Computed values

orthorhombic Mo3W5 (Pmm2) (in the Nb3W5 lattice) was studied in HSE06 hybrid DFT, where its electronic density of states near the Fermi level (within about 0.2 eV) equals 0.300 states/eV per atom.
Within r2SCAN meta-GGA, orthorhombic Ta2Nb2AsN3 (Pmm2) (-0.8% equibiaxial strain in (001)) is found to have a unit-cell parameter a of 2.960 Å, a b-axis lattice constant of 3.008 Å, a c lattice constant of 11.03 Å, a density of 11.24 g/cc, a mean nearest-neighbor separation of 2.289 Å and a min. N–1NN distance of 2.253 Å.